Relaxed structures from a DFT study of interstitial O at the Σ7 (21-30) twin boundary in WC-type TaN

They can include metastable forms and reference structures, such as a clean host or a free molecule. Learned potentials proposed many of the starting structures, and made any amorphous part.

A periodic cell (N104OTa104), relaxed in r2SCAN with the first 28 atoms held:
209
Lattice="5.7695 7.7693 0 -5.7695 7.7693 0 0 0 26.0802" pbc="T T T"
Ta -1.442 2.831 0.333
Ta 1.442 2.83 0.333
Ta -1.442 10.6 0.333
Ta 1.442 10.6 0.333
N -1.442 4.855 1.131
N 1.442 4.854 1.131
N -1.442 12.624 1.131
N 1.442 12.624 1.131
Ta -4.327 6.792 1.42
Ta -1.442 6.792 1.42
Ta 1.442 6.791 1.42
Ta 4.327 6.792 1.42
Ta -1.442 5.157 24.476
Ta 1.442 5.157 24.476
Ta -1.442 12.926 24.476
Ta 1.442 12.926 24.476
N -4.327 9.416 24.721
N -1.442 9.416 24.721
N 1.442 9.416 24.721
N 4.327 9.416 24.721
Ta 0 0.163 25.132
N 0 3.783 25.09
Ta -2.885 7.933 25.132
Ta 0 7.933 25.132
Ta 2.885 7.933 25.132
N -2.885 11.553 25.09
N 0 11.553 25.09
N 2.885 11.553 25.09
N -1.442 2.612 2.398
N 1.442 2.612 2.398
N -1.442 10.381 2.398
N 1.443 10.381 2.398
Ta -2.885 4.205 2.545
Ta 0 4.205 2.546
Ta 2.885 4.205 2.545
Ta 0 11.974 2.545
N -4.327 7.654 3.289
N -1.442 7.654 3.288
N 1.442 7.654 3.288
N 4.327 7.654 3.288
Ta 0 1.472 3.483
Ta -2.885 9.241 3.482
Ta 0 9.241 3.482
Ta 2.885 9.241 3.482
N 1.442 4.832 4.15
N -1.442 12.602 4.15
N 1.443 12.602 4.15
N -1.442 4.832 4.15
Ta -2.885 6.494 4.428
Ta 0 6.494 4.427
Ta 2.885 6.494 4.428
Ta 0 14.263 4.428
N -1.442 2.036 5.102
N 1.442 2.036 5.102
N -1.443 9.805 5.101
N 1.443 9.805 5.1
Ta 0 3.715 5.432
Ta -2.885 11.484 5.431
Ta 0 11.484 5.43
Ta 2.885 11.484 5.431
N -4.327 7.038 6.049
N -1.443 7.038 6.048
N 1.443 7.038 6.048
N 4.327 7.038 6.049
Ta 0 0.938 6.378
Ta -2.885 8.707 6.376
Ta 0 8.707 6.375
Ta 2.885 8.707 6.376
N -1.442 4.269 7.024
N 1.442 4.268 7.024
N -1.442 12.037 7.023
N 1.442 12.037 7.023
Ta -2.885 5.939 7.339
Ta 0 5.938 7.337
Ta 2.885 5.939 7.339
Ta 0 13.707 7.338
N -4.328 9.276 7.982
N -1.446 9.277 7.977
N 1.446 9.277 7.977
N 4.328 9.276 7.982
Ta 0 3.171 8.339
Ta -2.886 10.939 8.336
Ta 0 10.938 8.334
Ta 2.886 10.939 8.336
N -4.327 6.482 8.929
N -1.444 6.484 8.93
N 1.444 6.483 8.93
N 4.327 6.482 8.929
Ta -2.886 8.158 9.25
Ta 0 8.159 9.24
Ta 2.887 8.158 9.25
Ta 0 0.391 9.255
N -1.44 3.833 9.762
N 1.44 3.833 9.762
N -1.447 11.596 9.765
N 1.447 11.596 9.765
Ta -2.884 5.36 10.278
Ta 0 5.378 10.279
Ta 2.884 5.36 10.278
Ta 0 13.123 10.272
N -4.333 8.502 10.769
N -1.444 8.504 10.752
N 1.444 8.505 10.752
N 4.333 8.502 10.769
Ta -1.437 2.622 11.425
Ta 1.437 2.622 11.426
Ta -1.445 10.386 11.437
Ta 1.445 10.386 11.437
N -4.328 6.128 11.686
N 4.328 6.128 11.686
N -1.441 6.15 11.723
N 1.441 6.151 11.723
N -2.879 3.989 12.064
N 0 4.007 12.053
N 2.879 3.99 12.064
Ta -2.896 7.63 12.076
Ta 2.896 7.63 12.076
Ta 0 7.678 12.059
N 0 11.758 12.054
Ta 0 15.383 12.088
Ta -1.472 4.922 13.38
Ta 1.472 4.923 13.38
Ta -1.443 12.707 13.377
Ta 1.443 12.707 13.377
O 0 7.042 14.138
N -1.439 2.908 14.167
N 1.44 2.908 14.167
N -1.438 10.677 14.177
N 1.439 10.677 14.177
Ta -1.446 8.728 14.441
Ta 1.446 8.729 14.441
Ta -4.315 8.741 14.462
Ta 4.315 8.741 14.462
N -1.455 5.134 15.448
N 1.455 5.134 15.449
N -1.441 12.919 15.444
N 1.441 12.92 15.444
Ta 0 3.557 15.583
Ta -2.879 11.324 15.585
Ta 0 11.325 15.586
Ta 2.879 11.325 15.585
N -4.326 7.876 16.332
N -1.448 7.876 16.348
N 1.448 7.876 16.348
N 4.326 7.877 16.332
Ta -2.885 6.289 16.533
Ta 0 6.293 16.515
Ta 2.885 6.29 16.533
Ta 0 14.061 16.526
N -1.442 2.93 17.191
N 1.442 2.93 17.191
N -1.442 10.702 17.194
N 1.442 10.702 17.194
Ta 0 1.27 17.468
Ta -2.884 9.04 17.467
Ta 0 9.038 17.47
Ta 2.884 9.04 17.467
N -1.439 5.731 18.142
N 1.439 5.731 18.142
N -1.443 13.5 18.146
N 1.443 13.5 18.146
Ta -2.884 4.051 18.474
Ta 0 4.054 18.469
Ta 2.884 4.051 18.474
Ta 0 11.821 18.474
N -4.327 8.499 19.091
N -1.442 8.5 19.093
N 1.442 8.5 19.093
N 4.327 8.499 19.091
Ta -2.884 6.832 19.422
Ta 0 6.832 19.42
Ta 2.884 6.832 19.422
Ta 0 14.601 19.421
N -1.441 3.502 20.063
N 1.442 3.502 20.063
N -1.443 11.272 20.064
N 1.443 11.272 20.064
Ta 0 1.833 20.378
Ta -2.885 9.602 20.378
Ta 0 9.602 20.379
Ta 2.885 9.602 20.378
N -4.327 6.268 21.026
N -1.442 6.268 21.026
N 1.442 6.268 21.026
N 4.327 6.268 21.026
Ta -2.885 4.607 21.375
Ta 0 4.607 21.374
Ta 2.884 4.607 21.375
Ta 0 12.376 21.376
N -4.327 9.06 21.969
N -1.443 9.06 21.97
N 1.443 9.06 21.97
N 4.327 9.06 21.969
Ta -2.885 7.384 22.301
Ta 0 7.384 22.301
Ta 2.885 7.384 22.301
Ta 0 15.153 22.301
N -1.442 3.953 22.801
N 1.442 3.953 22.801
N -1.443 11.722 22.801
N 1.442 11.722 22.801
Ta 0 2.42 23.309
Ta -2.885 10.19 23.31
Ta 0 10.19 23.309
Ta 2.885 10.19 23.31
N -4.327 7.047 23.817
N -1.442 7.047 23.817
N 1.442 7.047 23.817
N 4.327 7.047 23.817

A periodic cell (N104OTa104), relaxed in r2SCAN with the first 28 atoms held:
209
Lattice="5.7695 7.7693 0 -5.7695 7.7693 0 0 0 26.0802" pbc="T T T"
Ta -1.442 2.831 0.333
Ta 1.442 2.83 0.333
Ta -1.442 10.6 0.333
Ta 1.442 10.6 0.333
N -1.442 4.855 1.131
N 1.442 4.854 1.131
N -1.442 12.624 1.131
N 1.442 12.624 1.131
Ta -4.327 6.792 1.42
Ta -1.442 6.792 1.42
Ta 1.442 6.791 1.42
Ta 4.327 6.792 1.42
Ta -1.442 5.157 24.476
Ta 1.442 5.157 24.476
Ta -1.442 12.926 24.476
Ta 1.442 12.926 24.476
N -4.327 9.416 24.721
N -1.442 9.416 24.721
N 1.442 9.416 24.721
N 4.327 9.416 24.721
Ta 0 0.163 25.132
N 0 3.783 25.09
Ta -2.885 7.933 25.132
Ta 0 7.933 25.132
Ta 2.885 7.933 25.132
N -2.885 11.553 25.09
N 0 11.553 25.09
N 2.885 11.553 25.09
N -1.442 2.604 2.396
N 1.442 2.604 2.396
N -1.442 10.373 2.396
N 1.443 10.373 2.396
Ta -2.885 4.198 2.544
Ta 0 4.197 2.544
Ta 2.885 4.198 2.544
Ta 0 11.967 2.544
N -4.328 7.644 3.29
N -1.443 7.643 3.289
N 1.443 7.643 3.289
N 4.327 7.644 3.29
Ta 0 1.461 3.482
Ta -2.885 9.23 3.48
Ta 0 9.229 3.479
Ta 2.885 9.23 3.48
N -1.442 4.818 4.149
N 1.442 4.818 4.149
N -1.443 12.588 4.148
N 1.442 12.588 4.148
Ta -2.885 6.48 4.426
Ta 0 6.479 4.425
Ta 2.885 6.48 4.426
Ta 0 14.249 4.426
N -1.441 2.018 5.101
N 1.442 2.018 5.101
N -1.443 9.786 5.099
N 1.443 9.786 5.099
Ta 0 3.696 5.428
Ta -2.885 11.464 5.428
Ta 0 11.464 5.426
Ta 2.885 11.464 5.428
N -4.327 7.018 6.048
N -1.443 7.017 6.047
N 1.443 7.017 6.047
N 4.327 7.018 6.048
Ta 0 0.916 6.383
Ta -2.886 8.684 6.376
Ta 0 8.683 6.374
Ta 2.886 8.684 6.376
N -1.441 4.243 7.02
N 1.441 4.243 7.02
N -1.444 12.011 7.015
N 1.444 12.011 7.015
Ta -2.884 5.914 7.333
Ta 0 5.914 7.334
Ta 2.884 5.915 7.333
Ta 0 13.681 7.33
N -4.333 9.247 7.989
N -1.445 9.244 7.98
N 1.445 9.244 7.98
N 4.333 9.247 7.989
Ta 0 3.143 8.331
Ta -2.888 10.906 8.328
Ta 0 10.902 8.322
Ta 2.888 10.906 8.328
N -4.327 6.451 8.919
N -1.443 6.456 8.924
N 1.443 6.456 8.924
N 4.326 6.451 8.919
Ta 0 0.344 9.278
Ta -2.885 8.13 9.261
Ta 0 8.132 9.256
Ta 2.885 8.13 9.261
N -1.447 11.553 9.747
N 1.448 11.553 9.748
N -1.441 3.786 9.763
N 1.441 3.786 9.763
Ta 0 13.074 10.235
Ta -2.878 5.322 10.256
Ta 0 5.334 10.266
Ta 2.878 5.322 10.256
N -4.314 8.469 10.787
N -1.445 8.47 10.773
N 1.445 8.47 10.774
N 4.314 8.469 10.787
Ta -1.442 10.357 11.424
Ta 1.442 10.357 11.424
Ta -1.449 2.605 11.458
Ta 1.449 2.605 11.457
N -4.314 6.068 11.646
N 4.314 6.068 11.646
N -1.443 6.107 11.673
N 1.443 6.107 11.673
N -2.875 3.962 12.046
N 0 4.018 12.026
N 2.875 3.962 12.046
N 0 11.718 12.046
Ta -2.877 7.571 12.093
Ta 0 7.592 12.093
Ta 2.877 7.571 12.093
Ta 0 15.221 12.089
O 0 1.576 12.778
Ta -1.44 4.949 13.382
Ta 1.44 4.949 13.382
Ta -1.436 12.691 13.365
Ta 1.436 12.691 13.365
N -1.481 2.973 14.234
N 1.481 2.973 14.234
N -1.445 10.686 14.189
N 1.445 10.686 14.189
Ta -4.336 8.769 14.431
Ta 4.336 8.769 14.431
Ta -1.449 8.75 14.462
Ta 1.449 8.75 14.462
N -1.444 5.193 15.449
N 1.444 5.193 15.449
N -1.439 12.949 15.432
N 1.439 12.949 15.432
Ta 0 3.594 15.602
Ta -2.879 11.358 15.606
Ta 0 11.351 15.593
Ta 2.879 11.358 15.606
N -4.33 7.919 16.313
N -1.442 7.907 16.336
N 1.443 7.907 16.335
N 4.331 7.919 16.313
Ta -2.886 6.326 16.523
Ta 0 6.324 16.534
Ta 2.886 6.326 16.523
Ta 0 14.096 16.516
N -1.443 2.963 17.201
N 1.443 2.963 17.201
N -1.438 10.726 17.199
N 1.439 10.726 17.199
Ta 0 1.301 17.467
Ta -2.886 9.067 17.47
Ta 0 9.067 17.475
Ta 2.886 9.067 17.469
N -1.445 5.758 18.148
N 1.445 5.758 18.148
N -1.441 13.528 18.141
N 1.441 13.528 18.141
Ta -2.886 4.078 18.48
Ta 0 4.077 18.48
Ta 2.886 4.078 18.48
Ta 0 11.847 18.474
N -4.328 8.521 19.09
N -1.443 8.521 19.094
N 1.443 8.521 19.094
N 4.328 8.521 19.09
Ta -2.885 6.853 19.421
Ta 0 6.853 19.424
Ta 2.886 6.853 19.421
Ta 0 14.622 19.418
N -1.442 3.522 20.067
N 1.442 3.522 20.067
N -1.442 11.291 20.066
N 1.442 11.291 20.066
Ta 0 1.849 20.38
Ta -2.885 9.618 20.38
Ta 0 9.619 20.381
Ta 2.885 9.618 20.38
N -4.328 6.283 21.025
N -1.443 6.283 21.027
N 1.443 6.283 21.027
N 4.328 6.283 21.025
Ta -2.885 4.621 21.378
Ta 0 4.62 21.379
Ta 2.885 4.621 21.378
Ta 0 12.39 21.377
N -4.327 9.071 21.97
N -1.443 9.071 21.971
N 1.443 9.071 21.971
N 4.327 9.07 21.97
Ta -2.885 7.394 22.301
Ta 0 7.394 22.302
Ta 2.885 7.394 22.301
Ta 0 15.163 22.3
N -1.443 3.96 22.801
N 1.442 3.96 22.801
N -1.442 11.729 22.801
N 1.442 11.729 22.801
Ta 0 2.425 23.311
Ta -2.885 10.195 23.311
Ta 0 10.195 23.31
Ta 2.885 10.195 23.311
N -4.327 7.048 23.817
N -1.443 7.048 23.817
N 1.443 7.048 23.817
N 4.327 7.048 23.817

A periodic cell (N104OTa104), relaxed in r2SCAN with the first 28 atoms held:
209
Lattice="5.7695 7.7693 0 -5.7695 7.7693 0 0 0 26.0802" pbc="T T T"
Ta -1.442 2.831 0.333
Ta 1.442 2.83 0.333
Ta -1.442 10.6 0.333
Ta 1.442 10.6 0.333
N -1.442 4.855 1.131
N 1.442 4.854 1.131
N -1.442 12.624 1.131
N 1.442 12.624 1.131
Ta -4.327 6.792 1.42
Ta -1.442 6.792 1.42
Ta 1.442 6.791 1.42
Ta 4.327 6.792 1.42
Ta -1.442 5.157 24.476
Ta 1.442 5.157 24.476
Ta -1.442 12.926 24.476
Ta 1.442 12.926 24.476
N -4.327 9.416 24.721
N -1.442 9.416 24.721
N 1.442 9.416 24.721
N 4.327 9.416 24.721
Ta 0 0.163 25.132
N 0 3.783 25.09
Ta -2.885 7.933 25.132
Ta 0 7.933 25.132
Ta 2.885 7.933 25.132
N -2.885 11.553 25.09
N 0 11.553 25.09
N 2.885 11.553 25.09
N -1.442 2.601 2.395
N 1.443 2.601 2.395
N -1.442 10.37 2.396
N 1.442 10.37 2.396
Ta -2.885 4.195 2.544
Ta 0 4.194 2.544
Ta 2.885 4.195 2.544
Ta 0 11.964 2.544
N -4.327 7.639 3.29
N -1.442 7.639 3.291
N 1.442 7.639 3.29
N 4.327 7.639 3.29
Ta 0 1.455 3.478
Ta -2.884 9.225 3.479
Ta 0 9.226 3.481
Ta 2.884 9.225 3.479
N -1.443 4.812 4.148
N 1.443 4.812 4.148
N -1.442 12.581 4.149
N 1.442 12.581 4.149
Ta -2.885 6.473 4.426
Ta 0 6.474 4.426
Ta 2.885 6.473 4.426
Ta 0 14.242 4.424
N -1.444 2.009 5.098
N 1.443 2.009 5.098
N -1.441 9.779 5.101
N 1.441 9.779 5.101
Ta 0 3.686 5.425
Ta -2.884 11.456 5.429
Ta 0 11.456 5.43
Ta 2.884 11.456 5.429
N -4.327 7.008 6.046
N -1.443 7.008 6.047
N 1.443 7.008 6.047
N 4.327 7.008 6.046
Ta 0 0.906 6.372
Ta -2.884 8.675 6.375
Ta 0 8.675 6.381
Ta 2.884 8.675 6.375
N -1.445 4.231 7.016
N 1.445 4.231 7.016
N -1.44 11.998 7.024
N 1.44 11.998 7.024
Ta -2.886 5.9 7.333
Ta 0 5.898 7.328
Ta 2.885 5.9 7.333
Ta 0 13.67 7.33
N -4.325 9.236 7.977
N -1.438 9.233 7.989
N 1.437 9.233 7.989
N 4.325 9.236 7.977
Ta 0 3.121 8.322
Ta -2.876 10.896 8.334
Ta 0 10.896 8.344
Ta 2.875 10.896 8.334
N -4.332 6.441 8.921
N -1.444 6.431 8.914
N 1.444 6.431 8.914
N 4.332 6.441 8.921
Ta 0 0.353 9.252
Ta -2.891 8.117 9.253
Ta 0 8.089 9.266
Ta 2.891 8.117 9.253
N -1.449 3.767 9.75
N 1.449 3.767 9.75
N -1.421 11.529 9.796
N 1.421 11.529 9.796
Ta 0 5.291 10.236
Ta -0.001 13.113 10.232
Ta -2.898 5.295 10.268
Ta 2.897 5.295 10.267
N -1.471 8.44 10.758
N 1.47 8.44 10.758
N -4.326 8.462 10.772
N 4.326 8.462 10.772
Ta -1.454 2.582 11.429
Ta 1.453 2.582 11.429
Ta -1.432 10.281 11.513
Ta 1.431 10.281 11.514
N -1.459 6.06 11.641
N 1.458 6.06 11.641
N -4.342 6.09 11.671
N 4.341 6.09 11.671
N 0 3.94 12.048
N -2.904 3.952 12.045
N 2.903 3.952 12.045
O 0 11.815 12.026
Ta 0 7.464 12.072
Ta -2.901 7.557 12.091
Ta 2.9 7.557 12.091
Ta 0 15.356 12.09
N -0.001 9.341 12.8
Ta -1.448 4.923 13.362
Ta 1.447 4.923 13.362
Ta -1.455 12.748 13.41
Ta 1.454 12.748 13.41
N -1.444 2.924 14.194
N 1.444 2.924 14.194
N -1.488 10.785 14.225
N 1.488 10.784 14.225
Ta -1.424 8.799 14.407
Ta 1.424 8.799 14.406
Ta -4.326 8.756 14.461
Ta 4.326 8.756 14.462
N -1.437 5.189 15.432
N 1.436 5.189 15.432
N -1.448 12.985 15.46
N 1.448 12.985 15.46
Ta 0 3.591 15.596
Ta -2.895 11.372 15.611
Ta 0 11.388 15.603
Ta 2.895 11.372 15.611
N -4.325 7.92 16.336
N -1.434 7.932 16.303
N 1.434 7.932 16.303
N 4.325 7.92 16.336
Ta -2.88 6.342 16.526
Ta 0 6.338 16.514
Ta 2.879 6.342 16.526
Ta 0 14.111 16.542
N -1.438 2.967 17.202
N 1.437 2.967 17.202
N -1.443 10.745 17.198
N 1.442 10.745 17.198
Ta 0 1.31 17.478
Ta -2.882 9.078 17.468
Ta 0 9.081 17.457
Ta 2.881 9.078 17.468
N -1.441 5.769 18.142
N 1.44 5.769 18.142
N -1.446 13.539 18.151
N 1.446 13.539 18.151
Ta -2.884 4.088 18.481
Ta 0 4.088 18.476
Ta 2.883 4.088 18.481
Ta 0 11.856 18.48
N -4.325 8.53 19.095
N -1.441 8.53 19.087
N 1.441 8.53 19.087
N 4.325 8.53 19.095
Ta -2.883 6.863 19.422
Ta 0 6.862 19.417
Ta 2.883 6.863 19.422
Ta 0 14.631 19.426
N -1.442 3.529 20.067
N 1.442 3.529 20.067
N -1.442 11.298 20.066
N 1.442 11.298 20.066
Ta 0 1.857 20.383
Ta -2.884 9.625 20.38
Ta 0 9.625 20.378
Ta 2.884 9.625 20.38
N -4.326 6.289 21.027
N -1.441 6.289 21.025
N 1.441 6.289 21.025
N 4.326 6.289 21.027
Ta -2.885 4.627 21.378
Ta 0 4.627 21.377
Ta 2.884 4.627 21.378
Ta 0 12.395 21.379
N -4.327 9.075 21.971
N -1.442 9.075 21.97
N 1.442 9.075 21.97
N 4.327 9.075 21.971
Ta -2.884 7.398 22.301
Ta 0 7.399 22.299
Ta 2.884 7.398 22.301
Ta 0 15.167 22.302
N -1.442 3.963 22.801
N 1.442 3.963 22.801
N -1.443 11.732 22.801
N 1.442 11.732 22.801
Ta 0 2.428 23.311
Ta -2.885 10.197 23.311
Ta 0 10.197 23.31
Ta 2.885 10.197 23.311
N -4.327 7.049 23.817
N -1.442 7.049 23.816
N 1.442 7.049 23.816
N 4.327 7.049 23.817

A periodic cell (N104OTa104), relaxed in r2SCAN with the first 28 atoms held:
209
Lattice="5.7695 7.7693 0 -5.7695 7.7693 0 0 0 26.0802" pbc="T T T"
Ta -1.442 2.831 0.333
Ta 1.442 2.83 0.333
Ta -1.442 10.6 0.333
Ta 1.442 10.6 0.333
N -1.442 4.855 1.131
N 1.442 4.854 1.131
N -1.442 12.624 1.131
N 1.442 12.624 1.131
Ta -4.327 6.792 1.42
Ta -1.442 6.792 1.42
Ta 1.442 6.791 1.42
Ta 4.327 6.792 1.42
Ta -1.442 5.157 24.476
Ta 1.442 5.157 24.476
Ta -1.442 12.926 24.476
Ta 1.442 12.926 24.476
N -4.327 9.416 24.721
N -1.442 9.416 24.721
N 1.442 9.416 24.721
N 4.327 9.416 24.721
Ta 0 0.163 25.132
N 0 3.783 25.09
Ta -2.885 7.933 25.132
Ta 0 7.933 25.132
Ta 2.885 7.933 25.132
N -2.885 11.553 25.09
N 0 11.553 25.09
N 2.885 11.553 25.09
N -1.442 2.604 2.394
N 1.442 2.604 2.394
N -1.442 10.374 2.394
N 1.442 10.374 2.393
Ta -2.885 4.198 2.541
Ta 0 4.198 2.541
Ta 2.885 4.198 2.541
Ta 0 11.967 2.541
N -4.327 7.645 3.287
N -1.443 7.644 3.287
N 1.442 7.644 3.286
N 4.327 7.644 3.287
Ta 0 1.461 3.476
Ta -2.885 9.23 3.476
Ta 0 9.229 3.475
Ta 2.885 9.229 3.475
N -1.442 4.818 4.144
N 1.442 4.818 4.144
N -1.443 12.588 4.144
N 1.442 12.588 4.143
Ta -2.885 6.48 4.42
Ta 0 6.479 4.42
Ta 2.885 6.479 4.42
Ta 0 14.249 4.42
N -1.442 2.017 5.094
N 1.442 2.017 5.096
N -1.443 9.786 5.094
N 1.442 9.786 5.093
Ta 0 3.695 5.422
Ta -2.885 11.464 5.422
Ta 0 11.464 5.42
Ta 2.885 11.464 5.42
N -4.327 7.019 6.04
N -1.442 7.018 6.041
N 1.442 7.017 6.041
N 4.326 7.018 6.04
Ta 0.001 0.915 6.373
Ta -2.885 8.685 6.373
Ta -0.001 8.683 6.368
Ta 2.885 8.683 6.368
N -1.441 4.242 7.008
N 1.442 4.242 7.011
N -1.444 12.012 7.008
N 1.442 12.011 7.005
Ta -2.884 5.915 7.32
Ta 0.001 5.914 7.325
Ta 2.884 5.914 7.325
Ta -0.001 13.684 7.32
N -4.327 9.248 7.982
N -1.446 9.244 7.977
N 1.442 9.244 7.972
N 4.331 9.244 7.977
Ta 0.001 3.135 8.319
Ta -2.886 10.905 8.319
Ta -0.002 10.901 8.314
Ta 2.886 10.901 8.314
N -4.327 6.455 8.896
N -1.438 6.455 8.91
N 1.442 6.457 8.916
N 4.323 6.455 8.91
Ta 0.002 0.358 9.267
Ta -2.887 8.127 9.267
Ta 0 8.132 9.25
Ta 2.885 8.132 9.25
N -1.436 3.783 9.744
N 1.442 3.788 9.744
N -1.449 11.552 9.744
N 1.442 11.553 9.733
Ta -2.88 5.315 10.215
Ta 0.002 5.329 10.249
Ta 2.882 5.328 10.249
Ta -0.005 13.084 10.215
N -4.327 8.463 10.812
N -1.44 8.47 10.776
N 1.442 8.474 10.766
N 4.325 8.47 10.777
Ta -1.447 2.592 11.427
Ta 1.442 2.611 11.42
Ta -1.438 10.361 11.427
Ta 1.442 10.365 11.42
N -4.327 6.036 11.55
N -1.431 6.09 11.637
N 4.316 6.09 11.637
N 1.442 6.106 11.663
N -2.882 3.958 12.046
N 0.004 3.968 12.036
N 2.881 3.968 12.036
N -0.003 11.727 12.046
Ta -2.845 7.502 12.079
Ta 0.006 7.589 12.089
Ta 2.879 7.589 12.089
Ta -0.04 15.271 12.079
Ta 1.442 12.738 13.338
Ta -1.433 4.925 13.358
Ta 1.442 4.943 13.373
Ta -1.452 12.694 13.359
O -4.327 7.229 13.525
N -1.443 2.927 14.187
N 1.442 2.97 14.175
N -1.441 10.696 14.187
N 1.442 10.705 14.18
Ta -1.416 8.76 14.474
Ta 1.442 8.762 14.461
Ta 4.301 8.76 14.474
Ta -4.327 8.825 14.597
N -1.448 5.182 15.433
N 1.442 5.189 15.441
N -1.437 12.952 15.433
N 1.442 12.971 15.428
Ta -0.004 3.595 15.6
Ta -2.881 11.364 15.6
Ta 0.003 11.361 15.59
Ta 2.882 11.361 15.589
N -1.442 7.909 16.346
N 1.442 7.91 16.338
N 4.327 7.909 16.346
N -4.327 7.916 16.397
Ta -0.001 6.323 16.531
Ta 2.885 6.323 16.531
Ta -2.877 6.317 16.55
Ta -0.007 14.086 16.55
N -1.445 2.964 17.2
N 1.442 2.966 17.206
N -1.44 10.733 17.199
N 1.442 10.733 17.193
Ta -0.005 1.304 17.492
Ta -2.88 9.073 17.492
Ta 0.001 9.07 17.477
Ta 2.884 9.07 17.477
N -1.441 5.754 18.154
N 1.442 5.757 18.15
N -1.444 13.523 18.154
N 1.442 13.521 18.16
Ta -2.885 4.075 18.48
Ta 0 4.077 18.482
Ta 2.885 4.077 18.482
Ta 0 11.845 18.48
N -4.327 8.523 19.108
N -1.44 8.522 19.102
N 1.442 8.521 19.098
N 4.324 8.522 19.102
Ta -2.885 6.851 19.432
Ta 0.001 6.853 19.427
Ta 2.884 6.853 19.427
Ta -0.001 14.621 19.432
N -1.443 3.521 20.07
N 1.442 3.523 20.072
N -1.442 11.291 20.07
N 1.442 11.29 20.069
Ta -0.001 1.851 20.389
Ta -2.884 9.62 20.389
Ta 0 9.619 20.385
Ta 2.884 9.619 20.385
N -4.327 6.281 21.033
N -1.442 6.282 21.031
N 1.442 6.282 21.03
N 4.327 6.282 21.031
Ta -2.885 4.619 21.382
Ta 0 4.621 21.381
Ta 2.885 4.621 21.381
Ta 0 12.389 21.382
N -4.327 9.071 21.976
N -1.442 9.071 21.975
N 1.442 9.07 21.974
N 4.326 9.071 21.975
Ta -2.885 7.393 22.305
Ta 0 7.394 22.304
Ta 2.884 7.394 22.304
Ta 0 15.163 22.305
N -1.443 3.959 22.803
N 1.442 3.96 22.803
N -1.443 11.728 22.803
N 1.442 11.728 22.803
Ta 0 2.426 23.313
Ta -2.885 10.195 23.314
Ta 0 10.194 23.313
Ta 2.885 10.194 23.313
N -4.327 7.048 23.819
N -1.442 7.048 23.819
N 1.442 7.048 23.819
N 4.327 7.048 23.819
